First-principles data

| formula | method | result |
|---|---|---|
| *CHC(O)CHC(C)O + *O → *CC(O)CHC(C)O + *OH on Rh(211) | harmonic transition-state theory on RPBE//rev-vdW-DF2 | log10 of the forward rate constant in s⁻¹ (200 °C, per site at unit coverages) -1.3; log10 of the forward rate constant in s⁻¹ (300 °C, per site at unit coverages) 1.1; log10 of the forward rate constant in s⁻¹ (400 °C, per site at unit coverages) 2.9; log10 of the backward rate constant in s⁻¹ (300 °C, per site at unit coverages) -5.5 |
| loss of one H atom from adsorbed CH2CH to the Al/Ni-terminated NiAl(110) surface, leaving CH2C* and H* | harmonic transition-state theory on RPBE//rev-vdW-DF2 | log10 of the forward rate constant in s⁻¹ (200 °C) 8.4; log10 of the forward rate constant in s⁻¹ (300 °C) 9.2; log10 of the forward rate constant in s⁻¹ (400 °C) 9.9; log10 of the backward rate constant in s⁻¹ (300 °C, per site at unit coverages) 7.7 |